Within ωB97M-V//r2SCAN+rVV10, octafluorocyclobutane adsorbed on amorphous Al2O3 with 7.2 F per nm² (coverage 0.90 per nm², intact) (remark: not checked against measurements; one small patch, and a learned potential made the glass; the surface is metastable, as it has a lower form) is found to have an adsorption energy E_ads (negative = exothermic) of -0.58 eV.

SiHCl3 adsorbed on Si-terminated IrSi(011) (axes b < a < c) precovered with 2.5 CH2CHCH2 per nm² (1.57 nm² cell) was studied in optB88-vdW//rev-vdW-DF2 (remark: the same calculation in rev-vdW-DF2 missed its lab check on clean surfaces), where its E_ads (negative if bound) equals -0.52 eV and its adsorption energy penalty vs. the clean surface (positive = weaker binding) equals 0.03 eV.

SiI₄ adsorbed on the Si/Ti-terminated Ti₅Si₃(0001) surface was studied in r2SCAN+rVV10//rev-vdW-DF2 (remark: the same calculation in rev-vdW-DF2 missed its lab check; run without spin, with rev-vdW-DF2's change with spin added; the program warned about an electronic state; some starts fell apart, so it may be short-lived), where its E_ads (negative if bound) equals -2.18 eV and its formation energy relative to HI(g), SiH₄(g) and H₂(g) equals -4.94 eV.

Within RPBE//rev-vdW-DF2, the CHCF/Ir(100) adsorption system (remark: the same calculation in rev-vdW-DF2 missed its lab check) is found to have an E_ads (negative if bound) of -3.64 eV and a formation energy relative to CH₄(g), HF(g) and H₂(g) of 2.40 eV.

Within rev-vdW-DF2, H2 adsorbed on Al-terminated γ-TiAl(110) precovered with 10.2 CH3 per nm² (1.37 nm² cell) (remark: this method missed its lab check on clean surfaces; the surface itself rearranges; the layer rearranges into a lower form than its reference; the layer has a lower arrangement that the search missed; may include a further rebuilding of the surface) is found to have an E_ads (negative if bound) of -0.10 eV and an adsorption energy penalty vs. the clean surface (positive = weaker binding) of -0.05 eV.

HBr adsorbed on the Pt(111)(2×2)-O surface with O in fcc hollows at 1/4 ML (coverage 0.94 per nm², intact) was studied in vdW-DF2 (remark: not checked against measurements; at best metastable, as a reacted form is lower in r2SCAN+rVV10), where its adsorption energy E_ads (negative = exothermic) equals -0.33 eV.

O₂ on an otherwise clean Ru(10-10) surface (coverage 1.09 per nm², intact) was studied in vdW-DF2 (remark: the same calculation in r2SCAN+rVV10 missed its lab check; at best metastable, as a reacted form is lower in r2SCAN+rVV10), where its adsorption energy E_ads (negative = exothermic) equals -1.81 eV.

Within RPBE//rev-vdW-DF2, RuF5 adsorbed on Al-terminated RuAl(100) precovered with 5.6 CH3 per nm² (1.07 nm² cell) (remark: the same calculation in rev-vdW-DF2 missed its lab check on clean surfaces; the layer rearranges into a higher form than its reference, and a lower one may exist) is found to have an E_ads (negative if bound) of -5.47 eV.